Computed values

According to DFT-LDA, ordered In4Se1.25S1.75 [Pm] has a D_calc of 5.882 g/cm³, an average nearest-neighbor distance of 2.620 Å, an a of 12.00 Å, a b-axis length of 3.966 Å, a c-axis lattice parameter of 14.57 Å and a conventional unit-cell parameter β of 90.08 °. According to DFT (PBEsol), a (11-20)-oriented surface of HfZrCN [R3m] (6.5 Å film) has a surface formation energy of 3.4 J/m². At the DFT (r2SCAN) level, an atomically thin sheet of Al4Te2SeS shows a calculated band gap of 1.7 eV. According to DFT (PBE), the (110) surface of AgCuAl2 [P4mm] (6.0 Å film) has a work function φ of 4.4 eV. According to DFT (r2SCAN), platinum-site gold in platinum(II) oxide (PtO) [P4_2/mmc] (1 in 16) has an a of 3.138 Å, a c-axis lattice parameter of 5.322 Å and a volume change per atom of 1.094 %. According to DFT (r2SCAN), germanium-site tin in CaPd2Ge2 [I4/mmm] (1 in 10) has an a of 4.356 Å, a c-axis lattice parameter of 10.13 Å, a mean dopant-site bond length (CN = 5) of 2.665 Å and a volume change per atom of 2.325 %. According to DFT (r2SCAN), scandium-site strontium in ScCu2N2Cl [P-6m2] (1 in 4) has an a of 3.229 Å, a c-axis lattice parameter of 8.880 Å, a mean dopant-site bond length (CN = 6) of 2.463 Å and a volume change per atom of 3.905 %. At the DFT (PBEsol) level, a (100)-oriented surface of CuSnO2 [P4/nmm] (3.8 Å film) shows a surface formation energy of 0.4 J/m². At the DFT (r2SCAN) level, a neutral vacant nitrogen site (site 2 of 4) in Ge2SiN4 [Cc] (28-atom cell) shows a total magnetic moment per cell of 1 μ_B and a maximum local spin moment of 0.096 μ_B. At the WC level, Sb substituting for Se in a sheet of In2SeS (1 in 8) shows an electron affinity of 5.5 eV. At the DFT (r2SCAN) level, silicon-site aluminum (5-fold site) in ThCoSi3 [I4mm] (1 in 15) shows an a of 4.172 Å, a c-axis lattice parameter of 9.459 Å, an average nearest-neighbor distance at the doped site of 2.376 Å and a volume change per atom of 0.828 %. According to PBE+D3, neutral bismuth on the indium site in a sheet of BiInBr6 (under +2.4% of biaxial strain in its plane, 32-atom cell) has a VBM depth below vacuum of 7.2 eV.